DFT results

According to r2SCAN+rVV10, monoclinic K₂LiPaTe₄ in P2/m, no. 10 has an avg. Bader charge (K) of 0.79 e, an avg. Bader charge (Li) of 0.91 e, an avg. Bader charge (Pa) of 1.93 e and an avg. Bader charge (Te) of -1.10 e.
At the r2SCAN+rVV10 level, monoclinic Na₃TlBi₂Se₆ in C2/m, no. 12 shows an avg. Bader charge (Na) of 0.85 e, an avg. Bader charge (Tl) of 0.87 e, an avg. Bader charge (Bi) of 1.19 e and an avg. Bader charge (Se) of -0.97 e.